crystal, symmetry, case, method, remark, result
bixbyite In2O3, Ia-3, "interstitial Cu, charge +1", DFT (PBEsol), "rough, as an atom is too loosely held to be harmonic", on-site IFC of Cu (softest axis) 3.8 eV/Å²; intermediate principal value of the onsite force-constant tensor Φii of the copper atom 3.8 eV/Å²; on-site force constant of Cu along the stiffest direction 6.6 eV/Å²
cristobalite-like GeSe2, I-42d, As on Se's site, r2SCAN+rVV10 with HSE06 band edges, this method missed its lab check, (+1/0) charge transition level above the VBM 0.37 eV; (+1/0) charge transition level below the CBM 2.01 eV; (0/-1) charge transition level above the VBM 1.27 eV; (0/-1) charge transition level below the CBM 1.10 eV
gas-phase reaction Al(OtBu)3 → Al(OtBu)2 + OtBu, -, -, PBE0-D3(BJ), not checked against measurements, ΔH_diss(298 K) of the bond 463.8 kJ/mol; ΔS_rxn at 298 K and 1 bar 214 J/(mol K)
the reaction CH2C* → CH2* + C* on Rh(211), -, -, r2SCAN+rVV10//rev-vdW-DF2, not checked against measurements; the slab's lower magnetic state isn't used, reaction energy at infinite separation of the adsorbed species -0.04 eV
"α-phase Al2O3(0001) surface after hydroxylation, with an areal density of bridging OH of 15.3 nm⁻²", -, "reaction O-H* + SiH2(NEt2)2 → O-SiH2(NEt2)* + HNEt2 (first ligand exchange), A = 1.37 nm² per surface cell", transition-state theory on rev-vdW-DF2//r2SCAN+rVV10, r2SCAN+rVV10 missed its lab check on barriers, "lg(k/s⁻¹), adsorbed state → TS, at 100 °C 6.0; lg(k/s⁻¹), adsorbed state → TS, at 200 °C 7.3; lg(k/s⁻¹), adsorbed state → TS, at 300 °C 8.1; lg(k/s⁻¹), adsorbed state → TS, at 400 °C 8.6"
Al substituting for Sc at the coincidence interface of Al3Sc(111) with two sheets of graphene, -, "one antisite atom per 0.87 nm², matched at 3:16 surface cells, rotated by 30°, graphene strained by 1.8% and 1.8%", rev-vdW-DF2, "the same calculation in r2SCAN missed its lab check; an idealized interface, with no sites tried inside the graphene", Rice-Wang change in the work of separation per antisite atom (negative if embrittling) (antisite atom on the graphene fracture surface) 2.83 eV
"TaCl5 adsorbed on dried amorphous SiO2, with strained, exposed Si and 1.4 free OH per nm²", -, "coverage 0.69 per nm², intact", HSE06-D3//r2SCAN+rVV10, "the same calculation in r2SCAN+rVV10 missed its lab check; one small patch, and a learned potential made the glass; the surface is metastable, as it has a lower form; at best metastable, as a reacted form is lower in r2SCAN+rVV10; a bond of the surface opens", adsorption energy E_ads (negative = exothermic) -1.43 eV
CoSi2, "Fm-3m, #225", "CaF2-type, hydrostatic tension", DFT (r2SCAN), -, minimum Christoffel stiffness over all directions and polarisations (12% mean linear strain) 18.1 GPa
aqueous H2O2/H3O⁺ oxidation of the Si-Ge bond in the SiGe model cluster SiH2(GeH3)-GeH3, -, "concerted oxidation pathway, 3 extra explicit waters, 1 mol L⁻¹ pre-associated etchant", ωB97M-V/SMD//B3LYP-D4, this method missed its lab check; ωB97M-V's barriers for Ge and SiGe are far above those from measured etch rates, "effective activation Gibbs energy at 25 °C (maximum rise above the lowest preceding minimum, reactants included) 131.4 kJ/mol; log10(k_Eyring/s⁻¹) per bond at 25 °C with 1 mol/L pre-associated etchant -10.2"
neutral Se atom interacting with a neutral Au atom in vacuum, -, "lowest state found, φ defined by V(r) = (Z_1Z_2e²/4πε_0r)φ(r)", scalar-relativistic r2SCAN, not checked against measurements, screening function Φ(R = 0.35 Å) 0.0833; screening function Φ(R = 0.4 Å) 0.0655; screening function Φ(R = 0.45 Å) 0.0520; screening function Φ(R = 0.5 Å) 0.0412; screening function Φ(R = 0.6 Å) 0.0260; screening function Φ(R = 0.7 Å) 0.0173
gaseous Ni(OH)2⁺, -, "quartet, cation of: dihydroxonickel", ωB97M-V//ωB97X-D3(BJ), "the doublet is spin-contaminated, so the true gap may differ much", electronic spin-state splitting E_doublet − E_quartet 0.31 eV
Mo, Im-3m, "randomly placed Si atoms on Mo sites, 3.0 per 100 lattice sites", DFT (PBEsol), -, theoretical density 10.3 g/cm^3; ΔV/V0 vs. the defect-free crystal with equal site count (uncertainty ≥ 0.5 percentage points) -0.6 %
a-InGaZnO4 model prepared by cooling at 270 K/ps, -, "Zn atom (neighbours O at 1.98, 2.07, 2.12 and 2.17 Å; H at 1.73 Å; nearest metal Zn at 2.78 Å; 1.73 Å from the defect) at interstitial H (charge -1; as H on metal; nearest metals Zn at 1.7 Å, In at 1.9 Å, Zn at 2.6 Å, Ga at 2.8 Å and Ga at 3.0 Å)", LAK on r2SCAN geometries, "such values missed their lab check; a learned potential made the glass; usually not the lowest form at this charge; the sign means little, as η is near 1", QCC C_Q for Zn-67 -10.9 MHz; η (EFG) 0.99
unimolecular gas-phase decomposition of Ir(OH) to Ir + OH, -, -, ωB97M-V//ωB97X-D3(BJ), not checked against measurements, BDE at 0 K 3.36 eV
diamond-cubic Ge, -, "substitutional titanium (Ti_Ge), defect charge 0, lattice constants taken from experiment", DFT (r2SCAN), such values missed their lab check; one k-point can split like atoms by about 0.3 eV, Ge 2p binding-energy shift from the defect-free crystal in the initial-state approximation (average of 4 atoms 2.5 Å from the defect center) -0.58 eV; Ge 2p binding-energy shift from the defect-free crystal in the initial-state approximation (average of 11 atoms 4.0 Å from the defect center) 0.01 eV
bare silicon (001) surface with a 2×1 reconstruction, -, "gain peak (mostly the Si-H stretch of SiH2 bonded to Cl and Si; the lower in wavenumber of 2 such) in the infrared difference spectrum (after less before, reacting groups only, field normal to the surface, 20 cm-1 line width) of the step SiH3Cl(g) → SiH2Cl* + H* (at the two atoms of one dimer (bare Si and bare Si)), in-plane cell area of 2.4 nm²", r2SCAN+rVV10, "not checked against measurements; this method's intensities are noisy on Si and Ge, and weak ones by twofold or more; the product may have lower forms", "IR band strength gained per cell, quoted for a single line with the same peak height 1.3 km/mol"